DFT results

stack of MoS2, WS2 and WS2 (bottom to top) in AbA CaC BcB stacking, stacking written from the bottom layer up, anion sites capitalized, lattice mismatch fully accommodated by strain by HSE06 on r2SCAN+rVV10 geometries (remark: not checked against measurements) -> layer-projected weight of the conduction band minimum (CBM) on layer 2 from the bottom 0.00 %, layer-projected weight of the conduction band minimum (CBM) on layer 3 from the bottom 0.00 %
stack of MoSe2, WSe2 and WSe2 (bottom to top) in AbA CaC BcB stacking, stacking written from the bottom layer up, anion sites capitalized, lattice mismatch fully accommodated by strain by r2SCAN+rVV10 (remark: not checked against measurements) -> layer-projected weight of the conduction band minimum (CBM) on layer 2 from the bottom 0.00 %, layer-projected weight of the conduction band minimum (CBM) on layer 3 from the bottom 0.00 %
AbA/CaC/AbA-stacked 3-layer WS2, site letters run upward through the stack, cations lowercase and anions uppercase by r2SCAN+rVV10 (remark: not checked against measurements) -> layer-projected weight of the conduction band minimum (CBM) on layer 2 from the bottom 100 %, layer-projected weight of the conduction band minimum (CBM) on layer 3 from the bottom 0.00 %
3-layer stack of BN in Ab Bc Ab stacking, site letters run upward through the stack, cations lowercase and anions uppercase by rev-vdW-DF2 with spin-orbit coupling (remark: not checked against measurements) -> layer-projected weight of the conduction band minimum (CBM) on layer 2 from the bottom 67 %, layer-projected weight of the conduction band minimum (CBM) on layer 3 from the bottom 17 %
stack of α-In2Se3 (fourfold side down), α-In2Se3 (fourfold side up) and α-In2Se3 (fourfold side down) (bottom to top) in AbBcA CaBbC AbBcA stacking, site letters run upward through the stack, cations lowercase and anions uppercase by r2SCAN+rVV10 (remark: not checked against measurements) -> layer-projected weight of the conduction band minimum (CBM) on layer 2 from the bottom 46 %, layer-projected weight of the conduction band minimum (CBM) on layer 3 from the bottom 42 %
3-layer stack of GaS in AbbA BaaB AbbA stacking, site letters run upward through the stack, cations lowercase and anions uppercase by HSE06 on r2SCAN+rVV10 geometries (remark: not checked against measurements) -> layer-projected weight of the conduction band minimum (CBM) on layer 2 from the bottom 52 %, layer-projected weight of the conduction band minimum (CBM) on layer 3 from the bottom 24 %
a stack of α-In2Se3-type In2S3 (fourfold side up), α-In2Se3-type In2S3 (fourfold side down) and α-In2Se3-type In2S3 (fourfold side down) (bottom to top) in AcBbA BaAcB AbBcA stacking, sites lettered from the bottom, anions in capitals by r2SCAN+rVV10 (remark: not checked against measurements; rough, as the gap is nearly or fully closed) -> layer-projected weight of the conduction band minimum (CBM) on layer 2 from the bottom 52 %, layer-projected weight of the conduction band minimum (CBM) on layer 3 from the bottom 3 %
3-layer MoS2 with AbA BcB AbA stacking, site letters run upward through the stack, cations lowercase and anions uppercase by HSE06 on r2SCAN+rVV10 geometries (remark: not checked against measurements) -> layer-projected weight of the conduction band minimum (CBM) on layer 2 from the bottom 0.00 %, layer-projected weight of the conduction band minimum (CBM) on layer 3 from the bottom 50 %